DFT results

VInCsBr6 in P312
functional: r2SCAN+U+rVV10
Cs 5p electron count per atom (filled states): 6.0
cesium 5p band centre (filled states only, valence band top at zero): -8.07 eV
In 5s electron count per atom (filled states): 0.9
indium 5s band centre (filled states only, valence band top at zero): -6.79 eV
In 5p electron count per atom (filled states): 1.5
V 3d electron count per atom (filled states): 3.6

Ca4AsS2Cl in I4/mmm
functional: r2SCAN shifted to the HSE06 gap
calculated offset of the absorption onset above the band gap: 0.06 eV
direct absorption onset at α = 10 μm⁻¹: 2.96 eV
direct optical absorption coefficient α at λ = 589 nm: 0.00 per μm
ideal solar cell efficiency for a 0.5 μm thick absorber with direct absorption only: 15.7 %

PuRbGeSe4 in P-1
functional: r2SCAN+rVV10
net magnetization: 0.28 T

AlFe6V in P4/mmm
functional: r²SCAN
spectral reflectance R(λ) at 450 nm: 60 %
spectral reflectance R(λ) at 550 nm: 55 %
spectral reflectance R(λ) at 633 nm: 53 %
spectral reflectance R(λ) at 650 nm: 53 %

C7H10OS4Si in P-1
functional: r2SCAN with spin–orbit coupling
bandgap (r2SCAN, SOC included): 2.97 eV

Pd4Cu3Sb2 in C2/m
functional: r²SCAN
V_zz at the Sb nucleus: -5.30 ×10²¹ V/m²
Sb quadrupolar asymmetry parameter η_Q: 0.44
modulus of the antimony nuclear quadrupole coupling e²Qq/h: 69.5 MHz
highest ν_NQR(Sb): 20.1 MHz

C7H19IN2 in P21
functional: r2SCAN+rVV10
calculated band gap: 5.14 eV

CoGdKO3 in Cmcm
functional: r2SCAN+U
K 3p electron count per atom (filled states): 6.0
potassium 3p band centre (filled states only, valence band top at zero): -13.53 eV
Gd 5d electron count per atom (filled states): 1.3
gadolinium 5d band centre (filled states only, valence band top at zero): -3.31 eV
Gd 4f electron count per atom (filled states): 7.1
gadolinium 4f band centre (filled states only, valence band top at zero): -3.08 eV

RuRh2O6 in P42/mnm
functional: r²SCAN
N_4d(E_F) of Rh in states/(eV·Rh atom): 0.60
N_4d(E_F) of Ru in states/(eV·Ru atom): 0.53
N_2p(E_F) of O in states/(eV·O atom): 0.23

BiAg2CsS3 in P21/c
functional: r2SCAN+rVV10 shifted to the HSE06 gap
zero-frequency electronic refractive index: 2.78
ε_inf: 7.75
refractive index at 589 nm: 3.20
optical birefringence (λ → ∞): 0.121
optical birefringence at 589 nm: 0.250
direct absorption onset at α = 1 μm⁻¹: 2.27 eV

NiTlNaCl6 in P-31c
functional: r2SCAN+U+rVV10
chlorine 3p band centre (filled states only, valence band top at zero): -1.45 eV

ZrAuIn2 in P4/mmm
functional: r²SCAN
real part of the dielectric constant at a wavelength of 633 nm: 11
ε_2 at 633 nm: 24